Relaxed structures from a DFT study of SiH3(NMe2) adsorbed on Pt(111), with a quarter layer of O in fcc hollows (2×2)

They can include metastable forms and reference structures, such as a clean host or a free molecule. Learned potentials proposed many of the starting structures, and made any amorphous part.

A slab (C2H9NO4Pt64Si), relaxed in r2SCAN+rVV10 with the first 32 atoms held:
81
Lattice="11.1024 0 0 -5.5512 9.615 0 0 0 29" pbc="T T F"
Pt 0 1.603 5
Pt 2.776 1.603 5
Pt 5.551 1.603 5
Pt 8.327 1.603 5
Pt -1.388 4.006 5
Pt 1.388 4.006 5
Pt 4.163 4.006 5
Pt 6.939 4.006 5
Pt -2.776 6.41 5
Pt 0 6.41 5
Pt 2.776 6.41 5
Pt 5.551 6.41 5
Pt -4.163 8.814 5
Pt -1.388 8.814 5
Pt 1.388 8.814 5
Pt 4.163 8.814 5
Pt 1.388 0.801 7.266
Pt 4.163 0.801 7.266
Pt 6.939 0.801 7.266
Pt 9.715 0.801 7.266
Pt 0 3.205 7.266
Pt 2.776 3.205 7.266
Pt 5.551 3.205 7.266
Pt 8.327 3.205 7.266
Pt -1.388 5.609 7.266
Pt 1.388 5.609 7.266
Pt 4.163 5.609 7.266
Pt 6.939 5.609 7.266
Pt -2.776 8.012 7.266
Pt 0 8.012 7.266
Pt 2.776 8.012 7.266
Pt 5.551 8.012 7.266
Pt -1.355 2.375 9.498
Pt 4.199 2.413 9.533
Pt -2.757 4.783 9.498
Pt 0.047 4.781 9.492
Pt 2.825 4.779 9.548
Pt 5.562 4.779 9.541
Pt -4.138 7.174 9.492
Pt 1.433 7.178 9.494
Pt -5.521 9.599 9.502
Pt -2.734 9.601 9.486
Pt 0.026 9.607 9.495
Pt 2.813 9.599 9.496
Pt 1.425 2.384 9.626
Pt 6.97 2.386 9.624
Pt -1.348 7.184 9.596
Pt 4.201 7.19 9.64
Pt -1.336 3.962 11.726
Pt -4.105 8.785 11.723
Pt 1.434 8.787 11.724
Pt 2.775 1.573 11.827
Pt -2.659 6.405 11.831
Pt -0.013 6.4 11.824
Pt -1.337 8.706 11.833
Pt 4.207 8.761 11.85
Pt 0.096 1.606 11.869
Pt 5.64 1.587 11.854
Pt 8.316 1.61 11.856
Pt 1.426 3.922 11.877
Pt 6.982 3.928 11.86
Pt 2.823 6.437 11.872
Pt 5.597 6.447 11.867
Pt 4.2 3.918 12.038
H 4.242 5.575 12.726
O 4.214 0.715 12.995
O 9.758 0.787 13.014
O 1.378 5.582 13.021
O 7.054 5.585 13.009
Si 4.01 3.628 14.383
H 7.033 2.081 14.719
H 3.165 2.442 14.655
H 3.411 4.881 14.908
H 5.468 1.314 15.053
N 5.471 3.404 15.246
H 7.252 4.534 15.241
C 6.136 2.121 15.354
H 5.776 5.46 15.551
C 6.275 4.508 15.734
H 6.451 1.954 16.39
H 6.437 4.399 16.813

A slab (C2H9NO4Pt64Si), relaxed in r2SCAN+rVV10 with the first 32 atoms held:
81
Lattice="11.1024 0 0 -5.5512 9.615 0 0 0 29" pbc="T T F"
Pt 0 1.603 5
Pt 2.776 1.603 5
Pt 5.551 1.603 5
Pt 8.327 1.603 5
Pt -1.388 4.006 5
Pt 1.388 4.006 5
Pt 4.163 4.006 5
Pt 6.939 4.006 5
Pt -2.776 6.41 5
Pt 0 6.41 5
Pt 2.776 6.41 5
Pt 5.551 6.41 5
Pt -4.163 8.814 5
Pt -1.388 8.814 5
Pt 1.388 8.814 5
Pt 4.163 8.814 5
Pt 1.388 0.801 7.266
Pt 4.163 0.801 7.266
Pt 6.939 0.801 7.266
Pt 9.715 0.801 7.266
Pt 0 3.205 7.266
Pt 2.776 3.205 7.266
Pt 5.551 3.205 7.266
Pt 8.327 3.205 7.266
Pt -1.388 5.609 7.266
Pt 1.388 5.609 7.266
Pt 4.163 5.609 7.266
Pt 6.939 5.609 7.266
Pt -2.776 8.012 7.266
Pt 0 8.012 7.266
Pt 2.776 8.012 7.266
Pt 5.551 8.012 7.266
Pt -1.341 2.376 9.49
Pt 4.19 2.371 9.489
Pt -2.746 4.804 9.497
Pt 0.043 4.792 9.498
Pt 2.803 4.788 9.503
Pt 5.594 4.8 9.489
Pt -4.132 7.216 9.538
Pt 1.419 7.186 9.496
Pt -5.503 9.585 9.546
Pt -2.765 9.579 9.543
Pt 0.016 9.593 9.497
Pt 2.826 9.59 9.494
Pt 1.426 2.378 9.629
Pt 6.98 2.381 9.59
Pt -1.356 7.194 9.626
Pt 4.199 7.189 9.638
Pt -1.327 3.983 11.725
Pt 4.215 3.965 11.722
Pt 1.431 8.786 11.721
Pt 5.668 1.613 11.826
Pt 8.323 1.618 11.817
Pt 6.999 3.905 11.826
Pt 0.087 1.614 11.865
Pt 2.794 1.613 11.855
Pt 1.431 3.918 11.87
Pt 5.542 6.348 11.852
Pt -2.684 6.408 11.856
Pt -0.011 6.413 11.859
Pt 2.842 6.395 11.851
Pt -1.332 8.738 11.873
Pt 4.158 8.755 11.877
Pt -4.074 8.823 12.036
H 5.606 7.967 12.728
O 4.274 0.804 12.993
O 9.724 0.827 13.012
O 7.016 5.52 13.001
O 1.422 5.576 13.015
Si -3.945 9.096 14.385
H 0.389 0.233 14.779
H 2.867 0.159 14.754
H -2.797 5.901 15.051
H 5.809 5.992 15.068
H -1.896 7.416 15.239
N -3.982 7.632 15.269
H 5.026 7.564 15.327
C -2.783 6.869 15.561
C 5.885 6.949 15.597
H -2.707 6.687 16.64
H 5.841 6.749 16.673

A slab (C2H9NO4Pt64Si), relaxed in r2SCAN+rVV10 with the first 32 atoms held:
81
Lattice="11.1024 0 0 -5.5512 9.615 0 0 0 29" pbc="T T F"
Pt 0 1.603 5
Pt 2.776 1.603 5
Pt 5.551 1.603 5
Pt 8.327 1.603 5
Pt -1.388 4.006 5
Pt 1.388 4.006 5
Pt 4.163 4.006 5
Pt 6.939 4.006 5
Pt -2.776 6.41 5
Pt 0 6.41 5
Pt 2.776 6.41 5
Pt 5.551 6.41 5
Pt -4.163 8.814 5
Pt -1.388 8.814 5
Pt 1.388 8.814 5
Pt 4.163 8.814 5
Pt 1.388 0.801 7.266
Pt 4.163 0.801 7.266
Pt 6.939 0.801 7.266
Pt 9.715 0.801 7.266
Pt 0 3.205 7.266
Pt 2.776 3.205 7.266
Pt 5.551 3.205 7.266
Pt 8.327 3.205 7.266
Pt -1.388 5.609 7.266
Pt 1.388 5.609 7.266
Pt 4.163 5.609 7.266
Pt 6.939 5.609 7.266
Pt -2.776 8.012 7.266
Pt 0 8.012 7.266
Pt 2.776 8.012 7.266
Pt 5.551 8.012 7.266
Pt -1.346 2.386 9.504
Pt 4.203 2.377 9.5
Pt -2.739 4.786 9.514
Pt 0.039 4.782 9.505
Pt 2.807 4.789 9.507
Pt 5.594 4.786 9.496
Pt -4.126 7.184 9.495
Pt 1.429 7.182 9.496
Pt -5.522 9.597 9.506
Pt -2.733 9.594 9.5
Pt 0.033 9.596 9.509
Pt 2.821 9.593 9.495
Pt 1.435 2.378 9.621
Pt 6.978 2.378 9.619
Pt -1.344 7.191 9.621
Pt 4.205 7.182 9.623
Pt 4.225 3.97 11.738
Pt -4.105 8.778 11.734
Pt 1.448 8.778 11.736
Pt 8.328 1.589 11.836
Pt -1.325 3.972 11.778
Pt 0.011 6.417 11.844
Pt 0.113 1.593 11.861
Pt 2.787 1.598 11.856
Pt 5.654 1.599 11.87
Pt 1.451 3.916 11.865
Pt 6.985 3.913 11.862
Pt -2.676 6.42 11.855
Pt 2.88 6.406 11.872
Pt 5.557 6.403 11.854
Pt -1.335 8.728 11.87
Pt 4.215 8.713 11.866
O 4.222 0.768 13.016
O 9.774 0.759 12.997
O 1.438 5.575 13.01
O 7.002 5.574 13.008
H -1.321 3.992 13.602
H 7.685 1.162 14.606
H 0.099 2.037 14.664
C -1.504 4.192 14.772
H -2.409 4.796 14.797
H -0.61 4.767 15.028
N -1.609 2.985 15.463
C -0.356 2.269 15.637
H 6.922 3.225 15.641
Si 7.959 2.17 15.664
H -0.524 1.331 16.166
H 0.351 2.878 16.208
H 8.02 1.481 16.975

A slab (C2H9NO4Pt64Si), relaxed in r2SCAN+rVV10 with the first 32 atoms held:
81
Lattice="11.1024 0 0 -5.5512 9.615 0 0 0 29" pbc="T T F"
Pt 0 1.603 5
Pt 2.776 1.603 5
Pt 5.551 1.603 5
Pt 8.327 1.603 5
Pt -1.388 4.006 5
Pt 1.388 4.006 5
Pt 4.163 4.006 5
Pt 6.939 4.006 5
Pt -2.776 6.41 5
Pt 0 6.41 5
Pt 2.776 6.41 5
Pt 5.551 6.41 5
Pt -4.163 8.814 5
Pt -1.388 8.814 5
Pt 1.388 8.814 5
Pt 4.163 8.814 5
Pt 1.388 0.801 7.266
Pt 4.163 0.801 7.266
Pt 6.939 0.801 7.266
Pt 9.715 0.801 7.266
Pt 0 3.205 7.266
Pt 2.776 3.205 7.266
Pt 5.551 3.205 7.266
Pt 8.327 3.205 7.266
Pt -1.388 5.609 7.266
Pt 1.388 5.609 7.266
Pt 4.163 5.609 7.266
Pt 6.939 5.609 7.266
Pt -2.776 8.012 7.266
Pt 0 8.012 7.266
Pt 2.776 8.012 7.266
Pt 5.551 8.012 7.266
Pt -1.341 2.378 9.508
Pt 4.21 2.397 9.53
Pt -2.738 4.783 9.504
Pt 0.055 4.783 9.491
Pt 2.828 4.776 9.527
Pt 5.572 4.769 9.53
Pt -4.116 7.169 9.502
Pt 1.433 7.184 9.489
Pt -5.511 9.594 9.516
Pt -2.715 9.593 9.503
Pt 0.041 9.599 9.511
Pt 2.821 9.589 9.508
Pt 1.438 2.344 9.594
Pt 6.987 2.373 9.619
Pt -1.362 7.199 9.586
Pt 4.239 7.202 9.59
Pt -4.095 8.773 11.73
Pt 2.776 1.595 11.836
Pt 7.007 3.923 11.824
Pt -1.293 3.987 11.758
Pt 1.43 4.022 11.825
Pt -2.619 6.411 11.842
Pt 0.105 6.354 11.822
Pt 2.779 6.373 11.808
Pt 5.542 6.416 11.827
Pt 1.452 8.75 11.763
Pt 0.127 1.625 11.871
Pt 5.655 1.592 11.865
Pt 8.342 1.595 11.852
Pt 4.181 3.994 11.943
Pt -1.308 8.691 11.859
Pt 4.205 8.699 11.871
O 4.228 0.738 13
O 9.787 0.763 12.996
O 7.021 5.586 13.008
Si 3.856 4.004 14.175
H 2.339 5.638 14.226
H 6.075 4.95 14.304
H 6.324 2.577 14.568
H 3.642 2.709 14.862
O 2.833 5.088 14.853
N 5.502 4.471 15.024
C 6.267 3.259 15.419
H 7.276 3.55 15.713
H 4.901 6.337 15.795
H 5.757 2.769 16.246
C 5.363 5.422 16.156
H 6.352 5.632 16.563
H 4.728 4.981 16.923

A slab (C2H9NO4Pt64Si), relaxed in rev-vdW-DF2 with the first 32 atoms held:
81
Lattice="11.1835 0 0 -5.5917 9.6852 0 0 0 29.2117" pbc="T T F"
Pt 0 1.615 5.037
Pt 2.796 1.615 5.037
Pt 5.591 1.615 5.037
Pt 8.388 1.615 5.037
Pt -1.398 4.035 5.037
Pt 1.398 4.035 5.037
Pt 4.193 4.035 5.037
Pt 6.99 4.035 5.037
Pt -2.796 6.457 5.037
Pt 0 6.457 5.037
Pt 2.796 6.457 5.037
Pt 5.592 6.457 5.037
Pt -4.193 8.878 5.037
Pt -1.398 8.878 5.037
Pt 1.398 8.878 5.037
Pt 4.193 8.878 5.037
Pt 1.398 0.807 7.319
Pt 4.193 0.807 7.319
Pt 6.99 0.807 7.319
Pt 9.786 0.807 7.319
Pt 0 3.228 7.319
Pt 2.796 3.228 7.319
Pt 5.592 3.228 7.319
Pt 8.388 3.228 7.319
Pt -1.398 5.65 7.319
Pt 1.398 5.65 7.319
Pt 4.193 5.65 7.319
Pt 6.99 5.65 7.319
Pt -2.796 8.07 7.319
Pt 0 8.07 7.319
Pt 2.796 8.07 7.319
Pt 5.592 8.07 7.319
Pt -1.37 2.393 9.554
Pt 4.224 2.395 9.551
Pt -2.771 4.83 9.572
Pt 0.039 4.834 9.556
Pt 2.816 4.831 9.56
Pt 5.628 4.827 9.563
Pt -4.16 7.243 9.565
Pt 1.429 7.271 9.611
Pt -5.572 9.671 9.563
Pt -2.756 9.668 9.556
Pt 0.047 9.656 9.615
Pt 2.802 9.652 9.612
Pt 1.425 2.401 9.674
Pt 7.025 2.408 9.681
Pt -1.367 7.242 9.688
Pt 4.234 7.244 9.681
Pt -1.35 4.009 11.803
Pt 4.244 4.011 11.804
Pt -4.146 8.849 11.811
Pt 0.093 1.621 11.931
Pt 2.78 1.623 11.907
Pt 5.673 1.633 11.903
Pt 8.389 1.622 11.904
Pt 1.439 3.939 11.925
Pt 7.033 3.96 11.946
Pt -0.007 6.444 11.918
Pt 2.894 6.446 11.905
Pt -2.707 6.462 11.949
Pt 5.595 6.46 11.93
Pt -1.369 8.806 11.923
Pt 4.242 8.804 11.912
Pt 1.431 8.838 12.1
O 4.224 0.813 13.08
O 9.841 0.787 13.095
O 1.466 5.592 13.082
O 7.038 5.624 13.111
N 1.414 8.829 14.399
H 6.114 1.076 14.606
H 7.906 1.067 14.585
H 2.646 7.093 14.614
H 3.53 8.651 14.591
H -0.047 6.558 14.748
H -1.28 8.714 14.768
C 7.01 0.538 14.937
C 2.625 8.139 14.942
Si -0.041 7.988 15.127
H 7.031 0.504 16.042
H 2.603 8.178 16.046
H 0.209 8.117 16.598

A slab (C2H9NO4Pt64Si), relaxed in vdW-DF2 with the first 32 atoms held:
81
Lattice="11.6431 0 0 -5.8215 10.0832 0 0 0 30.4123" pbc="T T F"
Pt 0 1.681 5.244
Pt 2.911 1.681 5.244
Pt 5.821 1.681 5.244
Pt 8.732 1.681 5.244
Pt -1.456 4.201 5.244
Pt 1.456 4.201 5.244
Pt 4.366 4.201 5.244
Pt 7.277 4.201 5.244
Pt -2.911 6.722 5.244
Pt 0 6.722 5.244
Pt 2.911 6.722 5.244
Pt 5.821 6.722 5.244
Pt -4.366 9.243 5.244
Pt -1.456 9.243 5.244
Pt 1.456 9.243 5.244
Pt 4.366 9.243 5.244
Pt 1.456 0.84 7.62
Pt 4.366 0.84 7.62
Pt 7.277 0.84 7.62
Pt 10.188 0.84 7.62
Pt 0 3.361 7.62
Pt 2.911 3.361 7.62
Pt 5.821 3.361 7.62
Pt 8.732 3.361 7.62
Pt -1.456 5.882 7.62
Pt 1.456 5.882 7.62
Pt 4.366 5.882 7.62
Pt 7.277 5.882 7.62
Pt -2.911 8.402 7.62
Pt 0 8.402 7.62
Pt 2.911 8.402 7.62
Pt 5.821 8.402 7.62
Pt -1.417 2.482 9.944
Pt 4.406 2.484 9.944
Pt 0.052 5.029 9.947
Pt -2.858 10.064 9.947
Pt -2.88 5.024 9.968
Pt 2.934 5.027 9.957
Pt 5.867 5.021 9.956
Pt -4.325 7.534 9.957
Pt 1.496 7.566 10.005
Pt 0.057 10.048 10.009
Pt 2.926 10.042 10.003
Pt -5.797 10.068 9.958
Pt 1.496 2.493 10.068
Pt 7.324 2.501 10.068
Pt -1.415 7.531 10.071
Pt 4.419 7.533 10.069
Pt -1.386 4.161 12.276
Pt 4.437 4.161 12.281
Pt -4.296 9.202 12.287
Pt 2.88 1.696 12.446
Pt 5.957 1.701 12.423
Pt 8.717 1.694 12.413
Pt -0.024 6.718 12.431
Pt 3.059 6.718 12.429
Pt -1.406 9.117 12.435
Pt 4.435 9.117 12.427
Pt 0.147 1.695 12.466
Pt 1.513 4.056 12.464
Pt 7.337 4.073 12.476
Pt -2.772 6.735 12.476
Pt 5.808 6.732 12.46
Pt 1.511 9.183 12.576
O 4.425 0.818 13.51
O 10.253 0.804 13.521
O 1.531 5.827 13.514
O 7.343 5.843 13.547
H 8.267 1.043 15.228
H 3.651 9.01 15.233
N 1.526 9.201 15.169
H 6.492 1.073 15.305
H 2.773 7.469 15.317
H 0.065 6.961 15.458
H -1.144 9.098 15.475
C 7.387 0.549 15.637
C 2.777 8.508 15.643
Si 0.068 8.37 15.877
H 7.442 0.586 16.733
H 2.835 8.542 16.739
H 0.241 8.455 17.351

A slab (C2H9NO4Pt64Si), relaxed in rev-vdW-DF2 with the first 32 atoms held:
81
Lattice="11.1835 0 0 -5.5917 9.6852 0 0 0 29.2117" pbc="T T F"
Pt 0 1.615 5.037
Pt 2.796 1.615 5.037
Pt 5.591 1.615 5.037
Pt 8.388 1.615 5.037
Pt -1.398 4.035 5.037
Pt 1.398 4.035 5.037
Pt 4.193 4.035 5.037
Pt 6.99 4.035 5.037
Pt -2.796 6.457 5.037
Pt 0 6.457 5.037
Pt 2.796 6.457 5.037
Pt 5.592 6.457 5.037
Pt -4.193 8.878 5.037
Pt -1.398 8.878 5.037
Pt 1.398 8.878 5.037
Pt 4.193 8.878 5.037
Pt 1.398 0.807 7.319
Pt 4.193 0.807 7.319
Pt 6.99 0.807 7.319
Pt 9.786 0.807 7.319
Pt 0 3.228 7.319
Pt 2.796 3.228 7.319
Pt 5.592 3.228 7.319
Pt 8.388 3.228 7.319
Pt -1.398 5.65 7.319
Pt 1.398 5.65 7.319
Pt 4.193 5.65 7.319
Pt 6.99 5.65 7.319
Pt -2.796 8.07 7.319
Pt 0 8.07 7.319
Pt 2.796 8.07 7.319
Pt 5.592 8.07 7.319
Pt -1.362 2.401 9.575
Pt 4.23 2.42 9.597
Pt -2.767 4.824 9.571
Pt 0.045 4.824 9.559
Pt 2.84 4.817 9.594
Pt 5.604 4.811 9.596
Pt -4.156 7.227 9.569
Pt 1.434 7.241 9.557
Pt -5.562 9.669 9.583
Pt -2.746 9.669 9.57
Pt 0.031 9.674 9.579
Pt 2.831 9.666 9.575
Pt 1.438 2.37 9.66
Pt 7.027 2.396 9.686
Pt -1.38 7.257 9.655
Pt 4.256 7.26 9.655
Pt -1.314 4.025 11.839
Pt -4.14 8.845 11.81
Pt 1.448 8.818 11.844
Pt 0.113 1.643 11.95
Pt 2.784 1.614 11.916
Pt 5.683 1.61 11.947
Pt 8.392 1.613 11.933
Pt 7.047 3.96 11.901
Pt 1.429 4.056 11.902
Pt 0.091 6.408 11.904
Pt 2.788 6.427 11.891
Pt -2.656 6.465 11.924
Pt 5.571 6.47 11.905
Pt -1.333 8.765 11.94
Pt 4.201 4.031 12.023
Pt 4.223 8.772 11.95
O 4.247 0.751 13.096
O 9.847 0.774 13.091
O 7.057 5.631 13.104
Si 3.876 4.035 14.274
H 2.362 5.689 14.314
H 6.115 4.998 14.398
H 6.385 2.633 14.727
H 3.68 2.734 14.973
O 2.823 5.108 14.956
N 5.532 4.534 15.136
C 6.296 3.332 15.572
H 4.911 6.431 15.843
H 7.302 3.635 15.895
C 5.382 5.524 16.237
H 5.764 2.844 16.398
H 6.376 5.76 16.642
H 4.745 5.104 17.026

A slab (C2H9NO4Pt64Si), relaxed in vdW-DF2 with the first 32 atoms held:
81
Lattice="11.6431 0 0 -5.8215 10.0832 0 0 0 30.4123" pbc="T T F"
Pt 0 1.681 5.244
Pt 2.911 1.681 5.244
Pt 5.821 1.681 5.244
Pt 8.732 1.681 5.244
Pt -1.456 4.201 5.244
Pt 1.456 4.201 5.244
Pt 4.366 4.201 5.244
Pt 7.277 4.201 5.244
Pt -2.911 6.722 5.244
Pt 0 6.722 5.244
Pt 2.911 6.722 5.244
Pt 5.821 6.722 5.244
Pt -4.366 9.243 5.244
Pt -1.456 9.243 5.244
Pt 1.456 9.243 5.244
Pt 4.366 9.243 5.244
Pt 1.456 0.84 7.62
Pt 4.366 0.84 7.62
Pt 7.277 0.84 7.62
Pt 10.188 0.84 7.62
Pt 0 3.361 7.62
Pt 2.911 3.361 7.62
Pt 5.821 3.361 7.62
Pt 8.732 3.361 7.62
Pt -1.456 5.882 7.62
Pt 1.456 5.882 7.62
Pt 4.366 5.882 7.62
Pt 7.277 5.882 7.62
Pt -2.911 8.402 7.62
Pt 0 8.402 7.62
Pt 2.911 8.402 7.62
Pt 5.821 8.402 7.62
Pt 0.052 5.018 9.935
Pt 1.499 7.539 9.935
Pt -1.413 2.49 9.968
Pt 4.414 2.522 10.008
Pt -2.881 5.024 9.963
Pt 2.976 5.003 9.995
Pt 5.835 5.001 10
Pt -4.324 7.515 9.961
Pt -1.436 7.557 10.05
Pt 4.44 7.553 10.049
Pt -5.786 10.064 9.979
Pt -2.849 10.069 9.963
Pt 0.03 10.076 9.976
Pt 2.958 10.064 9.969
Pt 1.509 2.459 10.054
Pt 7.32 2.486 10.073
Pt -1.354 4.186 12.318
Pt -4.298 9.2 12.283
Pt 1.517 9.178 12.325
Pt 2.881 1.696 12.433
Pt 7.352 4.082 12.391
Pt 1.487 4.232 12.384
Pt 0.113 6.664 12.39
Pt 2.893 6.686 12.383
Pt 5.774 6.744 12.415
Pt 0.16 1.732 12.473
Pt 5.956 1.695 12.478
Pt 8.714 1.695 12.462
Pt -2.711 6.744 12.463
Pt -1.369 9.079 12.473
Pt 4.397 9.083 12.479
Pt 4.362 4.2 12.622
O 4.432 0.78 13.534
O 10.262 0.799 13.521
O 7.357 5.848 13.529
Si 4.18 4.225 14.914
H 6.464 5.165 14.951
H 2.692 5.931 15.031
H 6.741 2.812 15.415
H 4.014 2.951 15.644
O 3.136 5.304 15.629
N 5.9 4.752 15.715
C 6.679 3.553 16.211
H 5.336 6.705 16.341
H 7.684 3.87 16.488
C 5.799 5.823 16.776
H 6.166 3.128 17.071
H 6.802 6.063 17.127
H 5.186 5.461 17.599
